vdW-DF2 gives monoclinic Mg4SnTe2Se3 (space group Cm) (remark: doubtful: it includes the strain energy of another functional's geometry) a mixing enthalpy with respect to Imm2 Mg4SnTe5 and Imm2 Mg4SnSe5 of 15.63 meV/atom.

vdW-DF2 gives monoclinic Mg4SnTeSe4 (space group Cm) (remark: doubtful: it includes the strain energy of another functional's geometry) a mixing enthalpy with respect to Imm2 Mg4SnTe5 and Imm2 Mg4SnSe5 of 19.72 meV/atom.